DFT results

r2SCAN+SOC predicts that tetragonal CdRh6Ir (P4/mmm) has an atomic volume of 14 Å³/atom.

PBEsol gives BaAu2SiS3Se (P1) an atomic volume of 24 Å³/atom.

LDA gives triclinic Li3NaO4 (P-1) (P-1 order with 44% unlike pairs) (remark: doubtful: it includes the strain energy of another functional's geometry) a formation energy per atom of -1.6 eV per atom.

rev-vdW-DF2 gives hexagonal MoPt2S4Se2 (P-6m2) a DOS within ~0.2 eV of EF of 0.472 states/eV per atom.

PET-OMat-S (machine-learned potential) predicts that tetragonal AlNi5As (P4/mmm) has an atomic volume of 12 Å³/atom.

optB88-vdW predicts that MgCd3Zn2S6 (Cm) has a calculated band gap of 1.7 eV.

HSE06 gives SrMg2V2O8 (R3m) a calculated band gap of 4.5 eV.

B3LYP+SOC predicts that rhombohedral Sb2Se2Te (R-3m) (+2% uniaxial strain along [0001], other dimensions held) has a calculated smallest valence-to-conduction band gap at the same k-point of 1.107 eV.

r2SCAN predicts that tetragonal Pt11Ti5 (P4mm) (on the lattice of Ti5Al11) has a calculated band gap of 0.0 eV.

r2SCAN gives triclinic WMo3Zr2O16 (P1) (-0.5% biaxial strain in the (001) plane) an elastic strain energy of 0.542 meV/atom and an average of the two in-plane principal stresses (tension taken as positive) of -1.022 GPa.

PET-MAD-S 1.6+D3(BJ) (machine-learned potential) predicts that SnPt2S4Se2 (P3m1) (+0.75% biaxial strain in the (0001) plane) has an atomic volume of 21 Å³/atom.

r2SCAN+SOC predicts that cubic AuNi (Pm-3m) has a DOS within ~0.2 eV of EF of 1.206 states/eV per atom.

PET-OMat-S+D3(BJ) (machine-learned potential) predicts that triclinic C6H6N2O2Te (P-1) (at 2 GPa) has a lowest zone-center optical phonon frequency (negative if imaginary) of 57.78 cm^-1.

HSE06 gives Au4Si (I4/m) an atomic volume of 17 Å³/atom.

SCAN predicts that tetragonal AlMoGe (I4mm) has an atomic volume of 15 Å³/atom.

rev-vdW-DF2 predicts that trigonal Sn3V2S6Se4 (P3m1) (+1% uniaxial strain along [11-20]) has a spin polarisation near the Fermi level of 67.84 %, a highest spin moment of any atom of 1.194 μB, an elastic strain energy of 0.439 meV/atom and a σ (uniaxial, tension positive) of 0.830 GPa.